Relaxed structures from a DFT study of the gas-phase protolysis Ta((CH3)3CN)(N(CH3)2)3 + HCOOH → Ta((CH3)3CN)(N(CH3)2)2(HCOO) + HN(CH3)2

They can include metastable forms and fragments. Learned potentials proposed many of the starting structures.

A free molecule (9 C, 22 H, 3 N, 2 O and 1 Ta atoms, singlet), relaxed in ωB97X-D3(BJ):
37
pbc="F F F"
Ta 0.686 -0.678 0.087
C 0.137 2.439 -2.255
H -0.083 3.463 -2.598
H -0.457 1.736 -2.859
H 1.203 2.23 -2.434
C -0.19 2.277 -0.762
C -1.686 2.53 -0.517
H -2.296 1.819 -1.096
H -1.966 3.554 -0.815
H -1.928 2.398 0.549
C 0.656 3.257 0.065
H 1.728 3.056 -0.089
H 0.438 3.145 1.139
H 0.448 4.3 -0.224
N 0.123 0.93 -0.357
C -0.485 -3.302 -0.8
H -0.269 -3.867 -1.726
H 0.261 -3.606 -0.052
H -1.484 -3.612 -0.441
N -0.437 -1.866 -1.043
C -1.424 -1.466 -2.031
H -1.384 -0.382 -2.191
H -2.447 -1.735 -1.705
H -1.241 -1.972 -2.998
C -0.34 0.259 2.848
H 0.26 0.419 3.764
H -0.389 1.203 2.293
H -1.365 -0.013 3.167
N 0.245 -0.783 2.021
C 0.303 -2.053 2.733
H 0.744 -2.842 2.109
H -0.707 -2.38 3.046
H 0.926 -1.967 3.643
O 2.325 -2.465 0.353
C 3.138 -1.647 -0.116
H 4.203 -1.911 -0.26
O 2.756 -0.469 -0.448

The products' complex (11 C, 29 H, 4 N, 2 O and 1 Ta atoms, singlet), relaxed in ωB97X-D3(BJ):
47
pbc="F F F"
Ta 0.254 -0.726 -0.208
C -2.032 2.372 -1.156
H -2.364 3.408 -1.339
H -2.731 1.9 -0.449
H -2.082 1.815 -2.103
C -0.602 2.342 -0.591
C -0.564 3.115 0.738
H -1.234 2.645 1.475
H 0.454 3.123 1.158
H -0.883 4.16 0.597
C 0.374 2.976 -1.594
H 0.11 4.027 -1.796
H 0.357 2.422 -2.545
H 1.403 2.942 -1.204
N -0.226 0.971 -0.366
C -0.929 -0.883 -3.052
H -2.006 -0.958 -3.306
H -0.361 -1.322 -3.896
H -0.664 0.18 -2.988
N -0.63 -1.553 -1.806
C -0.947 -2.965 -1.862
H -0.349 -3.495 -2.631
H -0.748 -3.457 -0.899
H -2.016 -3.125 -2.106
C -1.95 -0.674 1.965
H -2.04 0.338 1.551
H -2.925 -1.185 1.842
H -1.763 -0.591 3.056
N -0.889 -1.399 1.296
C -0.763 -2.748 1.818
H -0.556 -2.742 2.908
H 0.055 -3.293 1.327
H -1.696 -3.326 1.672
C 2.825 0.915 1.007
H 3.628 1.084 1.745
H 3.26 0.699 0.024
H 2.219 1.825 0.922
N 1.943 -0.193 1.419
C 1.358 0.083 2.743
H 0.836 -0.807 3.111
H 0.623 0.893 2.642
H 2.134 0.386 3.467
O 2.202 -0.849 -1.344
C 2.427 -2.055 -1.033
H 3.278 -2.582 -1.511
O 1.708 -2.652 -0.194
H 2.501 -1.039 1.493

The reactants' complex (11 C, 29 H, 4 N, 2 O and 1 Ta atoms, singlet), relaxed in ωB97X-D3(BJ):
47
pbc="F F F"
Ta -0.123 -0.329 0.165
C -2.566 2.855 0.249
H -2.968 3.852 0.007
H -3.338 2.102 0.025
H -2.354 2.816 1.328
C -1.29 2.564 -0.556
C -1.598 2.593 -2.061
H -0.688 2.368 -2.64
H -1.974 3.582 -2.37
H -2.358 1.836 -2.31
C -0.21 3.606 -0.223
H -0.552 4.624 -0.471
H 0.709 3.399 -0.792
H 0.036 3.574 0.85
N -0.808 1.253 -0.207
C -1.17 -3.062 -0.117
H -1.832 -3.501 0.654
H -0.126 -3.186 0.217
H -1.274 -3.664 -1.039
N -1.487 -1.663 -0.371
C -2.827 -1.476 -0.891
H -3.589 -1.86 -0.187
H -3.019 -0.408 -1.062
H -2.96 -2.014 -1.849
C 2.394 0.681 -1.158
H 3.443 0.446 -1.419
H 1.965 1.295 -1.97
H 2.406 1.291 -0.241
N 1.625 -0.544 -0.939
C 1.58 -1.373 -2.144
H 1.037 -2.308 -1.946
H 1.089 -0.852 -2.987
H 2.603 -1.647 -2.466
C 0.199 0.803 3.055
H 1.167 1.036 3.538
H -0.518 0.543 3.857
H -0.163 1.707 2.549
N 0.338 -0.281 2.101
C 0.797 -1.512 2.726
H 0.108 -1.844 3.525
H 0.871 -2.33 1.991
H 1.803 -1.388 3.17
O 2.15 -3.635 0.363
C 3.212 -3.101 0.611
H 4.071 -3.657 1.044
O 3.499 -1.833 0.42
H 2.691 -1.357 -0.032
